Relaxed structures from a DFT study of an O vacancy near the interface of amorphous Al2O3 on ZnO(11-20)

They can include metastable forms and reference structures, such as a clean host or a free molecule. Learned potentials proposed many of the starting structures, and made any amorphous part.

A periodic cell (Al50O138Zn64), relaxed in r2SCAN:
252
Lattice="11.2082 0 0 0 10.4233 0 0 0 24.4161" pbc="T T T"
Zn 7.544 2.702 0.283
O 3.943 7.171 0.528
O 9.645 1.745 0.598
Zn 3.828 5.17 0.646
O 7.558 10.064 0.621
Zn 9.548 10.209 0.611
O 7.547 4.616 0.718
Zn 1.855 2.63 0.803
O 1.863 4.637 0.774
Zn 1.997 7.93 0.801
O 1.992 9.831 0.807
O 3.777 2.093 0.861
O 9.466 7.299 0.855
Zn 7.628 7.952 0.852
Zn 3.738 0.086 0.957
Zn 9.299 5.267 0.957
O 6.719 2.087 2.209
Zn 6.727 0.133 2.34
Zn 10.33 2.525 2.269
O 4.727 4.653 2.307
Zn 6.638 5.203 2.279
Zn 4.825 7.808 2.282
O 4.875 9.797 2.344
O 1.024 1.972 2.393
Zn 4.88 2.687 2.417
O 10.4 4.524 2.38
O 1.121 7.184 2.441
O 6.679 7.203 2.375
O 10.378 9.777 2.356
Zn 1.026 10.408 2.362
Zn 1.026 5.231 2.495
Zn 10.476 7.822 2.454
O 9.461 1.953 3.933
Zn 7.601 2.61 3.888
O 7.577 4.584 3.94
O 3.905 7.197 3.919
O 7.604 9.783 3.93
O 3.896 1.96 3.954
Zn 2.019 2.564 3.984
O 2.018 4.544 4.016
Zn 3.867 5.222 3.98
Zn 9.449 5.16 4.013
O 9.481 7.14 4.006
Zn 2.044 7.833 4.042
Zn 7.614 7.798 3.997
O 2.023 9.801 3.982
Zn 3.9 10.398 3.969
Zn 9.471 10.4 3.984
O 6.697 1.934 5.53
O 4.84 9.744 5.548
O 1.076 1.928 5.586
Zn 10.413 2.544 5.553
Zn 4.835 2.568 5.579
O 4.809 4.547 5.571
O 10.423 4.523 5.599
Zn 1.077 5.162 5.636
Zn 6.684 5.16 5.582
O 1.097 7.14 5.626
O 6.697 7.138 5.611
Zn 4.835 7.772 5.575
Zn 10.43 7.758 5.616
O 10.426 9.738 5.583
Zn 1.084 10.373 5.609
Zn 6.706 10.374 5.599
O 3.9 1.913 7.18
O 9.496 1.885 7.169
Zn 2.036 2.539 7.184
Zn 7.62 2.488 7.182
O 2.032 4.515 7.228
O 7.62 4.476 7.175
Zn 3.903 5.14 7.22
Zn 9.487 5.103 7.237
O 3.918 7.117 7.196
O 9.499 7.083 7.214
Zn 2.052 7.748 7.24
Zn 7.636 7.74 7.23
O 2.049 9.725 7.197
O 7.64 9.71 7.192
Zn 9.5 10.328 7.23
Zn 3.929 10.352 7.18
O 4.926 9.721 8.723
O 6.734 1.765 8.805
O 1.099 1.889 8.797
Zn 4.901 2.467 8.78
Zn 10.421 2.463 8.794
O 10.433 4.445 8.844
O 4.857 4.452 8.807
Zn 1.081 5.105 8.848
Zn 6.709 5.143 8.788
Zn 10.447 7.718 8.809
Zn 4.869 7.761 8.819
O 10.442 9.688 8.846
Zn 1.082 10.329 8.809
O 1.105 7.086 8.853
O 6.742 7.109 8.894
Zn 6.856 10.183 9.001
Zn 2.109 2.529 10.329
O 7.657 4.397 10.323
O 9.488 1.711 10.385
O 3.964 1.899 10.421
Zn 7.648 2.434 10.383
Zn 3.917 5.053 10.422
O 3.927 7.012 10.38
O 9.517 7.047 10.414
Zn 2.11 7.715 10.407
Zn 7.728 8.033 10.361
O 2.067 9.681 10.37
Zn 9.266 10.13 10.439
Zn 3.942 10.322 10.365
O 2.021 4.504 10.468
Zn 9.498 5.07 10.474
O 5.148 9.484 11.554
Zn 10.514 2.337 11.887
O 1.2 1.789 11.966
Zn 6.821 5.086 11.967
Zn 10.46 7.64 12.018
Zn 4.908 7.663 11.993
O 6.766 1.802 12.108
Zn 4.865 2.441 12.096
O 10.527 4.318 12.059
O 4.921 4.474 12.09
Zn 1.17 10.201 12.05
Zn 1.135 5.148 12.172
O 6.78 7.03 12.23
O 1.229 7.19 12.214
O 10.479 9.616 12.165
Zn 6.509 10.25 12.529
O 8.034 4.146 13.127
O 9.295 6.531 13.236
O 8.043 9.284 13.206
O 2.696 9.459 13.199
O 2.48 4.218 13.305
O 9.334 1.536 13.421
O 3.596 1.679 13.419
Al 2.051 2.505 13.374
Al 7.786 2.466 13.433
O 3.785 6.779 13.389
Al 7.879 7.548 13.54
Al 2.338 7.779 13.528
Al 9.695 4.825 13.63
Al 4.03 5.02 13.587
Al 9.617 9.972 13.858
Al 3.73 0.096 14.175
O 0.253 5.517 14.34
O 0.671 2.859 14.379
O 5.447 10.174 14.405
O 11.165 0.29 14.59
O 6.845 2.025 14.844
Al 10.447 1.974 14.83
O 10.004 8.399 14.808
O 4.905 4.187 14.868
O 9.562 3.695 15.057
Al 11.163 7.066 15.091
O 1.409 8.117 15.063
O 7.557 7.381 15.316
Al 6.796 0.303 15.403
Al 1.306 4.322 15.369
O 8.561 10.384 15.527
O 2.624 0.279 15.655
O 2.767 5.54 15.69
Al 1.023 9.834 15.677
Al 6.181 3.249 15.947
O 2.446 3.029 16.1
Al 9.024 7.885 16.235
Al 3.794 4.14 16.302
O 6.869 4.898 16.253
O 4.989 7.734 16.332
Al 6.358 6.586 16.407
O 10.163 1.835 16.594
O 10.324 6.711 16.606
Al 9.941 3.59 16.788
Al 3.186 1.561 16.949
O 4.714 2.646 16.918
O 0.307 4.413 16.877
Al 3.449 6.731 16.977
O 6.328 0.088 17.073
Al 9.478 0.219 17.088
O 11.155 9.768 17.192
O 7.305 2.787 17.357
O 4.53 5.36 17.503
O 1.741 6.814 17.729
O 8.759 8.822 17.689
Al 5.032 9.122 17.671
O 3.926 0.062 17.881
Al 7.416 4.621 17.93
Al 0.169 5.93 17.973
O 7.199 6.621 18.008
Al 7.029 1.297 18.23
O 9.184 4.471 18.157
O 3.89 7.882 18.424
O 2.148 1.586 18.495
O 8.681 0.765 18.614
O 2.792 4.154 18.947
Al 7.622 8.117 18.878
Al 11.115 9.044 18.851
Al 1.325 3.067 19.14
Al 4.507 4.533 19.092
O 10.692 7.322 19.122
Al 2.836 0.13 19.247
Al 2.365 7.641 19.158
O 6.165 9.123 19.157
O 6.265 4.199 19.252
O 1.642 9.234 19.319
O 10.864 2.405 19.363
O 0.387 4.769 19.402
Al 9.972 3.973 19.748
O 6.293 1.497 19.921
Al 9.69 1.28 20.094
O 10.397 9.966 20.182
O 8.648 2.798 20.315
Al 6.978 3.158 20.536
O 2.188 6.645 20.512
O 8.173 7.753 20.505
Al 5.748 10.277 20.467
Al 2.336 4.81 20.722
Al 9.815 6.977 20.652
O 3.942 10.305 20.682
O 4.202 4.75 20.838
O 1.74 3.058 20.919
O 9.487 5.25 20.921
O 6.89 4.399 21.826
O 11.045 7.669 21.773
O 6.662 9.669 21.854
O 1.393 0.159 22.028
O 10.141 1.176 21.973
Al 10.882 9.924 21.957
Al 7.115 7.801 22.132
Al 1.646 1.963 22.236
Al 5.303 5.096 22.151
O 5.471 6.857 22.16
Al 1.613 7.117 22.163
O 1.833 5.295 22.404
Al 3.151 10.12 22.364
Al 8.665 4.954 22.523
O 2.947 8.283 22.549
O 3.309 1.583 22.735
O 8.49 6.806 22.792
O 8.797 3.311 23.117
Al 10.117 2.26 23.384
Al 4.589 7.932 23.428
O 10.156 9.239 23.449
O 0.673 2.728 23.534
O 4.636 4.179 23.536
O 6.133 1.584 23.644
O 10.305 5.34 23.616
Al 10.217 7.384 23.573
O 4.526 9.818 23.595
Al 6.369 10.174 23.63
Al 4.561 2.402 23.694
Al 0.845 5.135 23.813
O 6.402 8.259 23.823
O 0.871 7.024 23.931

A periodic cell (Al50O138Zn64), relaxed in r2SCAN:
252
Lattice="11.2082 0 0 0 10.4233 0 0 0 24.4161" pbc="T T T"
Zn 7.522 2.712 0.271
O 3.938 7.177 0.523
O 9.671 1.746 0.599
Zn 3.828 5.174 0.626
O 7.554 10.064 0.611
Zn 9.549 10.211 0.602
O 7.542 4.617 0.729
Zn 1.856 2.634 0.805
O 1.863 4.637 0.764
O 9.465 7.294 0.846
Zn 1.984 7.929 0.782
Zn 7.627 7.946 0.826
O 1.992 9.829 0.831
Zn 3.739 0.086 0.946
O 3.777 2.095 0.855
Zn 9.3 5.259 0.939
O 6.722 2.092 2.213
Zn 6.731 0.137 2.331
Zn 10.338 2.535 2.268
O 4.724 4.663 2.298
Zn 6.634 5.221 2.278
Zn 4.821 7.822 2.265
O 1.034 1.983 2.406
Zn 4.88 2.695 2.407
O 10.402 4.534 2.377
O 1.121 7.194 2.444
O 6.679 7.222 2.37
Zn 10.475 7.829 2.437
O 4.874 9.812 2.353
O 10.375 9.787 2.361
Zn 1.027 10.417 2.377
Zn 1.031 5.24 2.481
O 9.475 1.976 3.947
Zn 7.611 2.631 3.879
O 7.583 4.607 3.938
O 3.911 7.22 3.919
O 7.606 9.809 3.946
O 3.906 1.979 3.961
Zn 2.027 2.583 4
O 2.02 4.564 4.017
Zn 3.869 5.241 3.968
Zn 9.457 5.181 4.005
O 9.486 7.164 4.007
Zn 7.62 7.823 3.982
Zn 2.046 7.851 4.037
O 2.029 9.821 4.005
Zn 3.909 10.417 3.981
Zn 9.477 10.422 3.985
O 6.716 1.965 5.536
O 1.098 1.96 5.622
Zn 4.848 2.595 5.578
Zn 10.435 2.576 5.561
O 4.818 4.577 5.565
O 10.433 4.555 5.598
Zn 1.089 5.188 5.64
Zn 6.691 5.199 5.569
O 1.108 7.17 5.637
O 6.705 7.18 5.611
Zn 4.839 7.804 5.565
Zn 10.442 7.79 5.605
O 4.846 9.778 5.585
O 10.43 9.773 5.601
Zn 1.095 10.406 5.628
Zn 6.715 10.408 5.612
O 3.925 1.945 7.19
O 9.53 1.934 7.199
Zn 7.654 2.546 7.168
Zn 2.054 2.564 7.238
O 2.04 4.544 7.238
O 7.639 4.531 7.164
Zn 9.51 5.148 7.236
Zn 3.904 5.174 7.205
O 9.514 7.131 7.215
O 3.919 7.156 7.193
Zn 7.656 7.783 7.218
O 2.049 9.764 7.232
O 7.644 9.761 7.243
Zn 3.932 10.389 7.215
Zn 9.515 10.382 7.24
Zn 2.05 7.784 7.255
O 6.771 1.848 8.8
Zn 4.92 2.539 8.782
Zn 10.471 2.522 8.823
O 4.864 4.527 8.805
O 10.451 4.504 8.847
Zn 6.72 5.19 8.769
Zn 10.472 7.747 8.81
Zn 4.865 7.777 8.803
O 4.923 9.75 8.796
Zn 1.087 10.379 8.846
O 1.142 1.935 8.875
Zn 1.112 5.127 8.876
O 1.123 7.115 8.874
O 6.748 7.167 8.879
O 10.425 9.726 8.875
Zn 6.838 10.278 8.986
O 7.676 4.489 10.309
O 9.574 1.786 10.435
O 3.989 1.925 10.387
Zn 7.738 2.533 10.36
Zn 3.922 5.127 10.425
O 3.955 7.111 10.416
O 9.511 7.112 10.406
Zn 7.702 7.919 10.429
O 2.059 9.704 10.394
Zn 3.91 10.364 10.373
Zn 2.123 2.537 10.491
O 2.048 4.53 10.493
Zn 9.532 5.111 10.493
Zn 2.089 7.738 10.464
Zn 9.442 10.219 10.527
Zn 6.947 10.148 11.715
O 5.013 9.74 11.897
O 6.81 1.765 11.984
Zn 10.642 2.346 11.992
Zn 4.914 2.47 12.048
Zn 6.822 5.105 11.981
Zn 4.885 7.745 12.045
O 1.314 1.769 12.139
O 10.518 4.329 12.055
O 4.923 4.496 12.058
Zn 10.459 7.605 12.067
Zn 1.189 10.223 12.131
Zn 1.151 5.08 12.227
O 6.737 7.082 12.189
O 1.213 7.154 12.226
O 10.493 9.596 12.161
O 7.996 4.087 13.096
O 8.034 9.286 13.127
O 9.195 6.485 13.157
O 2.706 9.399 13.155
O 9.304 1.517 13.401
O 3.756 1.594 13.359
Al 7.742 2.398 13.385
O 2.481 4.155 13.368
O 3.763 6.766 13.375
Al 7.847 7.573 13.544
Al 4.201 10.31 13.472
Al 9.638 4.803 13.62
Al 4.021 5.007 13.557
Al 2.307 7.758 13.561
Al 2.197 2.379 13.759
Al 9.57 9.951 13.865
O 0.574 2.868 14.344
O 0.206 5.539 14.319
O 5.477 9.923 14.531
O 11.086 0.252 14.582
Al 10.393 1.946 14.826
O 6.777 1.972 14.788
O 4.921 4.212 14.833
O 9.92 8.325 14.77
O 9.512 3.705 15.062
Al 11.141 7.069 15.116
O 1.357 8.127 15.058
Al 1.275 4.344 15.286
O 7.512 7.333 15.299
Al 6.768 0.24 15.367
O 8.539 10.355 15.496
O 2.397 0.388 15.701
O 2.732 5.548 15.694
Al 0.975 9.859 15.694
O 2.513 2.988 15.762
Al 6.161 3.209 15.921
Al 3.785 4.15 16.237
O 6.863 4.854 16.233
Al 8.968 7.825 16.237
O 4.967 7.692 16.323
Al 6.311 6.529 16.401
O 10.12 1.816 16.588
O 10.298 6.678 16.613
Al 3.16 1.505 16.843
Al 9.955 3.576 16.77
O 4.654 2.673 16.904
O 0.344 4.376 16.855
Al 3.436 6.735 16.974
O 6.338 0.073 17.067
Al 9.432 0.185 17.073
O 11.076 9.73 17.192
O 7.274 2.748 17.334
O 4.53 5.355 17.465
Al 5.021 9.125 17.603
O 1.72 6.82 17.723
O 8.692 8.792 17.665
O 3.922 0.061 17.832
Al 7.41 4.576 17.902
Al 0.169 5.917 17.965
O 7.188 6.577 17.989
O 9.18 4.435 18.139
Al 7.017 1.266 18.218
O 2.15 1.617 18.432
O 3.87 7.894 18.403
O 8.67 0.741 18.614
O 2.767 4.166 18.896
Al 7.576 8.081 18.862
Al 11.094 9.043 18.852
Al 4.495 4.499 19.04
Al 1.315 3.061 19.115
O 10.676 7.318 19.117
Al 2.35 7.662 19.143
O 6.132 9.097 19.137
Al 2.827 0.15 19.184
O 6.253 4.171 19.226
O 1.623 9.257 19.298
O 10.858 2.391 19.365
O 0.37 4.76 19.39
Al 9.957 3.958 19.736
O 6.279 1.479 19.91
Al 9.675 1.268 20.083
O 10.38 9.956 20.196
O 8.635 2.784 20.31
Al 5.721 10.256 20.436
Al 6.96 3.138 20.514
O 2.173 6.655 20.493
O 8.145 7.73 20.492
Al 9.796 6.966 20.637
Al 2.325 4.818 20.683
O 3.913 10.313 20.65
O 4.19 4.74 20.792
O 1.748 3.056 20.891
O 9.469 5.237 20.907
O 6.871 4.384 21.806
O 11.024 7.636 21.772
O 6.635 9.659 21.836
O 1.378 0.171 22.038
O 10.132 1.186 21.978
Al 10.871 9.94 21.962
Al 5.281 5.088 22.114
Al 1.6 7.108 22.149
Al 7.097 7.791 22.113
Al 1.642 1.977 22.22
O 5.452 6.849 22.152
Al 3.139 10.123 22.336
O 1.831 5.287 22.379
Al 8.641 4.946 22.503
O 2.931 8.284 22.539
O 3.301 1.587 22.725
O 8.468 6.794 22.789
O 8.777 3.311 23.127
Al 10.112 2.274 23.382
Al 4.574 7.932 23.413
O 10.157 9.231 23.447
O 0.671 2.769 23.517
O 4.624 4.18 23.514
O 6.124 1.582 23.643
O 10.299 5.332 23.602
Al 10.216 7.369 23.556
O 4.511 9.82 23.582
Al 6.358 10.171 23.613
Al 4.552 2.403 23.681
Al 0.842 5.101 23.786
O 6.389 8.259 23.811
O 0.871 7.005 23.924

A periodic cell (Al50O138Zn64, charge +1, net moment 1 μB), relaxed in r2SCAN:
252
Lattice="11.2082 0 0 0 10.4233 0 0 0 24.4161" pbc="T T T"
Zn 7.519 2.713 0.254
O 3.935 7.174 0.516
O 9.675 1.748 0.591
Zn 3.822 5.173 0.617
O 7.558 10.064 0.598
Zn 9.551 10.215 0.594
O 7.544 4.617 0.714
Zn 1.857 2.631 0.796
O 1.861 4.63 0.756
O 9.462 7.291 0.843
Zn 1.982 7.923 0.771
Zn 7.627 7.944 0.818
O 1.994 9.823 0.816
Zn 3.739 0.085 0.937
O 3.776 2.094 0.853
Zn 9.301 5.258 0.938
O 6.718 2.091 2.207
Zn 6.728 0.137 2.306
Zn 10.338 2.531 2.259
O 4.722 4.66 2.29
Zn 6.631 5.216 2.261
Zn 4.819 7.816 2.25
O 4.874 9.806 2.343
O 1.032 1.976 2.397
Zn 4.877 2.693 2.4
O 10.402 4.529 2.374
O 1.119 7.188 2.436
O 6.676 7.215 2.36
Zn 10.475 7.824 2.429
O 10.378 9.781 2.352
Zn 1.028 10.412 2.357
Zn 1.031 5.236 2.468
O 9.472 1.97 3.942
Zn 7.611 2.631 3.862
O 7.581 4.603 3.928
O 3.909 7.214 3.91
O 7.612 9.798 3.912
O 3.904 1.973 3.957
Zn 2.024 2.577 3.985
O 2.02 4.557 4.009
Zn 3.867 5.237 3.953
Zn 9.457 5.174 3.994
O 9.484 7.157 4.002
Zn 2.044 7.843 4.023
Zn 7.62 7.811 3.965
O 2.028 9.814 3.993
Zn 3.904 10.412 3.957
Zn 9.479 10.417 3.966
O 6.715 1.963 5.533
Zn 10.432 2.569 5.547
Zn 6.686 5.198 5.549
Zn 4.837 7.8 5.545
Zn 6.71 10.408 5.539
O 1.095 1.953 5.615
Zn 4.844 2.593 5.565
O 10.43 4.546 5.594
O 4.816 4.572 5.558
Zn 1.085 5.18 5.621
O 1.103 7.16 5.627
O 6.702 7.178 5.605
Zn 10.44 7.783 5.591
O 4.846 9.777 5.571
O 10.424 9.765 5.591
Zn 1.083 10.4 5.598
Zn 7.664 2.566 7.14
O 3.92 1.94 7.188
O 9.525 1.929 7.2
Zn 2.044 2.563 7.222
O 2.036 4.539 7.23
O 7.639 4.541 7.155
Zn 9.516 5.144 7.224
Zn 3.896 5.174 7.182
O 9.514 7.126 7.214
O 3.916 7.154 7.18
Zn 2.043 7.769 7.236
Zn 7.657 7.763 7.206
O 2.031 9.75 7.212
O 7.654 9.745 7.178
Zn 3.892 10.387 7.164
Zn 9.521 10.378 7.223
Zn 6.696 10.365 8.734
O 6.76 1.886 8.798
Zn 10.471 2.517 8.812
Zn 4.89 2.565 8.773
O 4.857 4.54 8.799
O 10.451 4.493 8.844
Zn 6.72 5.163 8.759
Zn 10.472 7.731 8.8
Zn 4.852 7.756 8.79
O 4.869 9.735 8.774
Zn 1.102 10.37 8.822
O 1.14 1.923 8.871
Zn 1.111 5.125 8.861
O 1.125 7.111 8.871
O 6.742 7.163 8.883
O 10.431 9.714 8.864
O 7.673 4.47 10.316
Zn 3.885 10.381 10.349
O 3.994 1.934 10.395
Zn 7.728 2.49 10.388
Zn 3.912 5.12 10.416
O 3.947 7.099 10.407
O 9.55 7.08 10.417
O 2.042 9.702 10.398
O 9.58 1.786 10.452
Zn 2.116 2.533 10.481
O 2.046 4.519 10.479
Zn 9.547 5.064 10.498
Zn 2.083 7.736 10.458
Zn 7.699 7.678 10.489
Zn 9.664 10.249 10.573
O 4.898 9.708 11.893
Zn 10.655 2.357 12.018
Zn 6.809 5.068 11.988
Zn 4.862 7.716 12.029
O 1.325 1.776 12.145
O 6.803 1.8 12.058
Zn 4.892 2.493 12.061
O 10.539 4.327 12.067
O 4.913 4.507 12.066
Zn 10.49 7.582 12.077
Zn 1.225 10.236 12.149
Zn 1.169 5.071 12.209
O 1.231 7.133 12.23
O 6.732 7.063 12.209
O 10.557 9.574 12.201
Zn 6.681 10.254 12.405
O 8.027 4.124 13.104
O 8.133 9.218 13.056
O 9.227 6.479 13.159
O 2.668 9.384 13.213
O 9.318 1.514 13.408
O 3.746 1.6 13.375
Al 7.785 2.452 13.435
O 2.485 4.165 13.368
O 3.769 6.773 13.399
Al 4.128 10.316 13.506
Al 9.678 4.807 13.643
Al 4.021 5.015 13.574
Al 7.876 7.532 13.557
Al 2.291 7.729 13.586
Al 2.195 2.402 13.769
Al 9.608 9.928 13.894
O 0.569 2.873 14.347
O 0.201 5.539 14.347
O 5.657 10.041 14.308
O 11.113 0.246 14.605
Al 10.402 1.936 14.845
O 6.803 2.027 14.821
O 9.903 8.31 14.812
O 4.919 4.228 14.851
O 9.51 3.689 15.074
O 1.353 8.11 15.086
Al 11.133 7.065 15.157
Al 1.266 4.344 15.309
O 7.486 7.325 15.293
Al 6.807 0.314 15.403
O 8.551 10.38 15.475
O 2.467 0.353 15.688
O 2.719 5.545 15.709
Al 1.009 9.853 15.714
O 2.515 2.978 15.751
Al 6.16 3.242 15.952
O 6.876 4.871 16.247
Al 3.773 4.154 16.254
O 4.949 7.741 16.309
Al 8.936 7.77 16.269
Al 6.27 6.531 16.416
O 10.129 1.804 16.602
O 10.279 6.647 16.636
Al 9.955 3.562 16.791
Al 3.169 1.504 16.856
O 4.652 2.685 16.917
O 0.348 4.361 16.878
Al 3.42 6.749 16.977
O 6.311 0.095 17.054
Al 9.443 0.166 17.082
O 11.1 9.729 17.201
O 7.276 2.758 17.352
O 4.558 5.39 17.446
O 8.69 8.814 17.645
Al 5.01 9.123 17.642
O 1.714 6.835 17.73
O 3.922 0.065 17.856
Al 7.427 4.594 17.914
Al 0.167 5.917 17.991
O 7.205 6.617 17.969
O 9.192 4.446 18.149
Al 7.015 1.276 18.234
O 2.141 1.618 18.415
O 3.881 7.879 18.418
O 8.664 0.737 18.613
O 2.779 4.176 18.853
Al 7.587 8.113 18.866
Al 11.111 9.043 18.865
Al 4.503 4.524 19.034
Al 1.318 3.069 19.098
O 10.67 7.322 19.122
O 6.14 9.127 19.137
Al 2.822 0.168 19.206
O 6.261 4.2 19.227
Al 2.357 7.667 19.157
O 1.635 9.262 19.308
O 10.859 2.399 19.359
O 0.386 4.764 19.409
Al 9.963 3.961 19.75
O 6.273 1.496 19.914
Al 9.677 1.272 20.083
O 10.383 9.961 20.191
O 8.633 2.788 20.303
Al 6.961 3.154 20.518
O 2.172 6.656 20.495
O 8.144 7.744 20.489
Al 5.72 10.276 20.451
Al 9.789 6.973 20.649
Al 2.318 4.822 20.675
O 3.914 10.324 20.659
O 4.184 4.749 20.78
O 1.773 3.05 20.866
O 9.467 5.242 20.908
O 6.867 4.397 21.806
O 11.027 7.645 21.77
O 6.639 9.666 21.836
O 1.377 0.18 22.028
O 10.132 1.188 21.97
Al 10.873 9.941 21.961
Al 5.274 5.095 22.108
O 5.448 6.857 22.141
Al 7.095 7.797 22.113
Al 1.644 1.987 22.208
Al 1.596 7.104 22.154
Al 3.132 10.127 22.344
O 1.823 5.28 22.37
Al 8.64 4.951 22.509
O 2.924 8.287 22.539
O 3.295 1.591 22.729
O 8.473 6.804 22.779
O 8.77 3.307 23.111
Al 10.109 2.278 23.372
Al 4.571 7.934 23.408
O 10.163 9.233 23.447
O 0.666 2.79 23.498
O 4.618 4.183 23.505
O 6.121 1.584 23.639
O 10.29 5.327 23.597
Al 10.219 7.371 23.556
O 4.511 9.822 23.577
Al 6.357 10.173 23.609
Al 4.55 2.407 23.678
Al 0.833 5.078 23.774
O 6.385 8.259 23.808
O 0.866 6.992 23.921
